Computed values

According to our DFT code (r²SCAN), GaN:Mg (N_Mg = 10^15.6 cm⁻³, T_growth = 750 °C, anion share = 0) has a position of the Fermi level at room temperature of 0.269 eV.
At the VASP (PBEsol with hybrid band edges) level, GeO2, doped with 10^17.5 cm⁻³ Al, grown at 1000 °C with anion share 1 and 10^0 bar of hydrogen (remark: hydrogen from H2 or its compound with the anion, whichever gives it the lower chemical potential) shows a position of the Fermi level at room temperature of 0.565 eV, an acceptor level EA of 0.313 eV, a log₁₀ of the concentration of compensating charges in cm⁻³ of 17.5 and a thermodynamic supersaturation of -0.592 eV.
According to our DFT code (r²SCAN), sodium-doped ZnO with a dopant concentration of 10^16.7 cm⁻³, grown at 725 °C with anion share 1 and a hydrogen partial pressure of 10^−2 bar (remark: hydrogen from H2 or its compound with the anion, whichever gives it the lower chemical potential) has a position of the Fermi level at room temperature of 0.226 eV, an acceptor level EA of 0.234 eV, a log₁₀ of the solubility C_sol in cm⁻³ of 20.21 and a thermodynamic supersaturation of -1.16 eV.
According to our DFT code (r²SCAN), AlN:Mg (N_Mg = 10^16 cm⁻³, T_growth = 1400 °C, anion share = 1) has a position of the Fermi level at room temperature of 0.282 eV and a thermodynamic supersaturation of -2.18 eV.